{"formula": "ordered FrCl0.4I0.6", "sg": "C2/m", "xc": "r²SCAN", "formation enthalpy [eV per atom]": -1.94}
{"formula": "CuInSn", "sg": "F-43m", "xc": "DFT-LDA", "remark": "doubtful: it includes the strain energy of another functional's geometry", "formation enthalpy [eV per atom]": -0.03}
{"formula": "HfNH", "sg": "F-43m", "xc": "GGA-PBEsol", "formation enthalpy [eV per atom]": -1.31}
{"formula": "MnAu2Ag6", "sg": "C2/m", "xc": "PET-OMat-S (machine-learned potential)", "formation enthalpy [eV per atom]": -0.02}
{"formula": "CoNiCu2", "sg": "P-6m2", "xc": "SevenNet-l3i5 (machine-learned potential)", "formation enthalpy [eV per atom]": 0.08}
{"formula": "Zr3Nb2N5", "sg": "C2/m", "xc": "PET-OMat-S (machine-learned potential)", "formation enthalpy [eV per atom]": -1.48}
{"formula": "BaCuSbTe3", "sg": "P21/m", "xc": "WC", "remark": "doubtful: it includes the strain energy of another functional's geometry", "formation enthalpy [eV per atom]": -0.64}
{"formula": "ordered Sn0.25Si0.25Ge0.5", "sg": "Imm2", "xc": "SevenNet-0 (machine-learned potential)", "formation enthalpy [eV per atom]": 0.05}
{"formula": "CoPd5Cu6Sn4", "sg": "Fmmm", "xc": "HSE", "remark": "doubtful", "formation enthalpy [eV per atom]": -0.36}
{"formula": "ZrPtPd4", "sg": "F-43m", "xc": "HSE", "formation enthalpy [eV per atom]": -0.53}
{"formula": "Cu3AlGa2Te6", "sg": "P31m", "xc": "GGA-PBEsol", "formation enthalpy [eV per atom]": -0.18}
{"formula": "HfSnPtSe6", "sg": "Cm", "case": "2D slab, thickness 1 layer", "xc": "rVV10", "formation enthalpy [eV per atom]": -0.51}